Simulation summary

surface reaction SiH₂Cl₂(ads) → SiHCl₂(ads) + H(ads) on ScSi(010) with mixed Sc/Si termination (c < a < b) by harmonic transition-state theory on rev-vdW-DF2 (remark: this method missed its lab check on barriers; a much lower path may exist; it probably has a faster way to split; DFT didn't follow the whole path; a reactant or product has no intact minimum) -> log10 of the forward rate coefficient in s⁻¹ at 200 °C -4.4, log10 of the forward rate coefficient in s⁻¹ at 300 °C -1.4, log10 of the forward rate coefficient in s⁻¹ at 400 °C 0.7, log10 of the reactive sticking probability at 300 °C 0.0
SiO2 on Si(001), Si dangling bond (backed by three Si, a centre of the Pb family) near the interface, 0.9 Å into the Si from interface 1, total charge 0, reaction: Si-Cl + H2O → Si-OH + HCl by r2SCAN + transition-state theory with a kT/h prefactor (remark: one path at one site in one model; not checked against measurements) -> log10 of the zero-point-energy-corrected forward reaction frequency in Hz (s⁻¹) at 125 °C -5.0, log10 of the zero-point-energy-corrected forward reaction frequency in Hz (s⁻¹) at 400 °C 2.6
amorphous 3:1:1 indium-gallium-zinc oxide, O atom (of those within 4 Å) whose 1s level changes most at an O vacancy holding one H (charge +1) by HSE06 ΔSCF on r2SCAN geometries (remark: not checked against measurements; a learned potential made the glass; some sites include a lasting rearrangement of the glass) -> 1σ spread of the O 1s core-level binding-energy shift over 24 sites 0.47 eV
initially bare β-Si3N4(10-10), then modified (2 N replaced by 3 O: 3.0 per nm²), recoil ejection of SiO3 from the surface, kick along the outward normal to the group SiO3 as a whole with ligands that it shared with its neighbours, which has 1 Si-N and 3 O-Si bonds to the surface and whose Si lies 1.04 Å below the highest atom, 1.32 nm² cell at 0 K, one trajectory after a recoil of 27.13 eV by r2SCAN molecular dynamics -> net restoring force F acting on the recoiling SiO₃ at 66.2 fs 2.30 eV/Å, net restoring force F acting on the recoiling SiO₃ at 78.61 fs 2.02 eV/Å, net restoring force F acting on the recoiling SiO₃ at 93.87 fs 0.76 eV/Å, net restoring force F acting on the recoiling SiO₃ at 110.17 fs 0.27 eV/Å
amorphous In-Ga-Zn oxide (In:Ga:Zn = 5:1:6), Zn atom (bonded to 4 O; 3.80 Å from the defect) at an O vacancy holding one H (charge -1; as H on metal; the missing O was bonded to 4 In; nearest metals In at 1.5 Å, In at 2.1 Å, In at 2.2 Å, In at 2.5 Å and Zn at 3.7 Å) by DFT (r2SCAN) (remark: such values missed their lab check; a learned potential made the glass; it may ionize in a larger cell; metals trap two of the electrons, and in HSE06 such forms are almost never as stable as charge +1) -> ⁶⁷Zn quadrupolar coupling constant C_Q 13.6 MHz, quadrupolar asymmetry 0.68
In-Zn-O in the amorphous phase (In:Zn at. ratio 1:1), O atom (of a hydroxyl; neighbours In at 2.13 Å (which has 6 O), In at 2.24 Å (6 O); H at 0.975 Å; 0.98 Å from the defect) at interstitial H (charge +1; as a hydroxyl; nearest metals In at 2.6 Å, In at 2.6 Å, In at 2.8 Å, Zn at 2.9 Å and Zn at 3.1 Å) by DFT (r2SCAN) (remark: not checked against measurements; a learned potential made the glass; without the cell's charged background, about 0.2 eV higher per unit of positive charge; with the core hole its sign may differ) -> initial-state O 1s core-level binding energy shift relative to the O average in the defect-free film 0.68 eV, O 1s binding energy shift without final-state effects, relative to the same atom in the absence of the defect 1.11 eV
cleavage of the Si-N bond in Si(NH₂)(OH)₂-NH₂ (Si3N4 cluster model) by aqueous HF in the presence of H₃PO₄, 3 further explicit waters, etchant at 1 mol/L, its parts already together, associative path by ωB97M-V/C-PCM//B3LYP-D4 (remark: this method missed its lab check) -> ΔG of the reactant complex vs. separated reactants (25 °C) 0.3 kJ/mol, Gibbs free energy of the first transition state (Si-O bond formation) relative to the separated reactants at 25 °C 5.6 kJ/mol, relative free energy ΔG of the adduct IM1 at 25 °C (separated reactants taken as zero) -72.8 kJ/mol, Gibbs free energy of TS2 (Si–F bond formation and 2 H transfers) relative to the separated reactants at 25 °C -18.9 kJ/mol, Gibbs free energy of the second intermediate (adduct) relative to the separated reactants at 25 °C -103.8 kJ/mol, ΔG(TS3, Si–O cleavage) vs. separated reactants at 25 °C -37.4 kJ/mol
Ir transport along the (101̄1)/[12̄10] symmetric tilt grain boundary in hexagonal close-packed Ru by RPBE (remark: the same calculation in r2SCAN missed its lab check) -> energy difference between substitutional Ir and the most stable state of Ir there 0.00 eV, E(Ir_Ru + V_Ru pair) − E(most stable Ir state there) 1.79 eV
Si(100)-(2×1), with one I on each dimer atom, etch step (*Si)2(*SiI)SiI + NH3(g) → (*Si)2(*SiI)Si(NH2) + HI(g) (NH3 replacing I), 1.18 nm² cell by HSE06-D3(BJ)//r2SCAN+rVV10 (remark: includes the strain of a crowded layer; its k-points omit Γ, so the gap may be too wide) -> computed Eg of the thin slab before reaction, surface states included 1.84 eV, HOMO level of the slab before the etch step (E_vac = 0) -5.86 eV, lowest unoccupied level of the slab relative to the vacuum level before reaction -4.01 eV, computed post-step slab gap (thin slab, incl. surface states, free of gaseous products) 1.85 eV, highest occupied eigenvalue of the reacted slab, referenced to the vacuum level, with no gas-phase products present -5.75 eV, bottom of the slab's unoccupied states relative to vacuum at the end of the step, with any evolved gas removed -3.90 eV
clean Si(001)-2×1, reaction Bi (adatom) + Si (top layer) → Bi (top layer) + Si (adatom) (an adatom's exchange into the top layer), 2.36 nm² cell by rev-vdW-DF2//r2SCAN+rVV10 (remark: not checked against measurements) -> reaction energy ΔE -0.13 eV
thermal ALD of NiSi on Ni/Si-terminated NiSi(111) from Ni(dmap)2, then SiH3N(CH3)2, doses: 10 Pa for 2 s then 100 Pa for 10 s, with 5 s purges, dmap: 1-dimethylamino-2-propoxide by a mean-field microkinetic model on rev-vdW-DF2 (worse than guessing on published processes) (remark: this model missed its lab check; the precursor already loosens a ligand as it lands; the model has no sink for the precursor's carbon, so any that stays limits growth; saturation is unsure, as dense layers rebuild the surface; no growth of NiSi, with solid C favoured; that may be false, as this functional puts deposition too far uphill; not yet steady) -> net Ni GPC at 200 °C 0.0063 atoms/nm², net Si GPC at 200 °C 0.0081 atoms/nm²
amorphous In-Ga oxide (In:Ga = 2:1), O atom (bonded to 4 In; 3.27 Å from the defect) at interstitial H (charge -1; as a hydroxyl; nearest metals Ga at 2.6 Å, In at 2.7 Å, In at 2.7 Å, In at 2.8 Å and Ga at 3.0 Å) by LAK on r2SCAN geometries (remark: such values missed their lab check; a learned potential made the glass; it may ionize in a larger cell; metals trap two of the electrons, and in HSE06 such forms are almost never as stable as charge +1) -> C_Q (e²qQ/h) of ¹⁷O -2.20 MHz
amorphous 3:2:1 indium-gallium-zinc oxide, O atom (neighbours Ga at 1.82 Å (which has 4 O), Ga at 1.93 Å (4 O), In at 2.08 Å (5 O); 2.7 Å from the defect) at an O vacancy (charge +2; the missing O was bonded to 2 In and 1 Ga; nearest metals In at 2.0 Å, In at 2.4 Å, Ga at 2.6 Å, Ga at 3.0 Å and Ga at 3.4 Å), 1 eV broadening, energy scale calibrated to ZnO's measured peak by LAK with a full core hole on r2SCAN geometries (remark: such values missed their lab check; a learned potential made the glass) -> oxygen K-edge XAS onset (0.25 Mb cross-section threshold) 532.52 eV, O K-edge absorption centroid position in the 528–548 eV window 538.52 eV, E_peak (O K-edge XAS, peak 1 of 3) 534.2 eV, photon energy of O K-edge absorption peak 2 of 3 536.5 eV, E_peak (O K-edge absorption, peak 3 of 3) 543.5 eV
unsupported (0001)-oriented slab of 4 cation layers from the P-3m1 hexagonal polymorph of La₂O₃, indexed on a 3.9 × 3.9 × 6.1 Å cell, 2×2 cell, with 1 × (O replaced by 2 F) on each face per 53 Å² cell by r2SCAN+rVV10 (remark: not checked against measurements; it may have no barrier to the lower form; only metastable) -> specific surface energy (mean of both faces, relative to the crystal and free HF and H2O at 0 K) 0.25 J m⁻², energy relative to the bulk hexagonal (P-3m1) phase and free HF and H2O at 0 K 104.4 meV per cation, ΔE_rxn per O exchanged for 2 F (clean-slab reference, HF consumed, H₂O formed, negative if favored) -2.411 eV, excess energy over the most stable geometry identified for the same slab 21 meV per cation, unsigned vacuum potential jump ΔV_vac between opposite faces 0.07 eV, ionization potential change ΔI compared with the bare slab (bulk valence band top to vacuum level, both faces averaged) 0.05 eV
a 6-atom Mg cluster on Al(111), unreacted with the surface by RPBE (remark: the same calculation in r2SCAN+rVV10 missed its lab check) -> energy change on going from the flat-lying to the heaped or upright form 0.17 eV
La-substituted polar orthorhombic Hf₀.₅Zr₀.₅O₂ with La on 12.5% of cation sites and 3.12% of the O sites vacant to compensate it, (001) film at +2% biaxial strain, one quasi-random Hf14Zr14La4O62 cell, uniform polarization reversal with oxygen crossing the cation planes, through Pbcm by DFT (r2SCAN) (remark: the same calculation in r2SCAN+rVV10 missed its lab check; the polar phase is strongly distorted; includes an atom's hop to another site; real films switch at far lower fields) -> theoretical intrinsic coercivity from the steepest slope of the polarization-reversal path, forward 15.2 MV/cm, intrinsic coercive field from max. dE/dP along the path, backward switching 31.2 MV/cm